Calculated properties

Q: What does PBEsol+DMFT give for CaMgVI6 (space group P312) ((0001) biaxial strain, ε_∥ = +2%, ε_⊥ = 0)?
A: The largest local d moment surviving at long times in the paramagnet is 3.018 Bohr magnetons and the largest instantaneous d-shell moment m_inst is 3.099 Bohr magnetons.

Q: What does HSE06 hybrid DFT give for Na2Li2Zn2SeS3 (space group Cm)?
A: The cell volume per atom is 19.1 Å³ per atom.

Task: estimate the GGA-PBEsol result for In2PAs (space group P3m1).
Answer: cell volume per atom 26.7 Å³ per atom

Q: What does DD-RSH-CAM give for TeSO6 (space group R-3) (same cell size and shape as TeSeO6)?
A: The computed band gap is 2.97 eV.

Q: What does GGA-PBEsol give for ZrCo4Cu (space group F-43m)?
A: The E_f is -0.16 eV/atom.

Task: estimate the GGA-PBEsol result for GaAl5P6 (space group C222).
Answer: computed minimum vertical band gap 1.466 eV

Q: What does GGA-PBEsol give for Al2PtPd (space group P4/mmm)?
A: The E_f is -0.92 eV/atom.

Task: estimate the DFT-LDA result for Li2TiTeO6 (space group Fm-3m).
Answer: effective mass of electrons 0.46 m0

Task: estimate the PET-OMat-S (machine-learned potential) result for HfCoNiSi2 (space group I-4m2).
Answer: E_f -0.74 eV/atom

Task: estimate the TM result for YScIn2N4 (space group Cmmm).
Answer: cell volume per atom 12.9 Å³ per atom

Q: What does SG4 give for C15 TiCo2 (space group Fd-3m) (remark: without LO-TO splitting)?
A: The top zone-centre optical mode is 392 cm⁻¹.

Task: estimate the rVV10 result for InGa3Te2Se2 (space group R3m) ((0001) biaxial strain, ε_∥ = +1%, ε_⊥ = 0).
Answer: lowest optical-branch frequency at the BZ center (negative for an imaginary mode) 18.65 cm⁻¹